Calculated properties

diamond cubic Si (Fd-3m), Sb on Si's site next to interstitial C, net spin 0 μB at charge +1 and 1 μB at charge 0 by DD-r2SCAN (remark: such barriers missed their lab check, and real ones can be far lower) => non-radiative hole-capture barrier by Marcus theory, starting from charge state 0 0.34 eV
HfZrO4 (Pc), N on O's site, on the O site with 2 Hf + 1 Zr neighbours at a mean 2.11 Å, net spin 1 μB at charge 0 and 0 μB at charge -1, in a metastable form at charge -1 by r2SCAN (remark: one charge is never the lowest (negative U); the host also self-traps holes; such barriers missed their lab check, and real ones can be far lower) => non-radiative hole-capture barrier by Marcus theory, starting from charge state -1 0.04 eV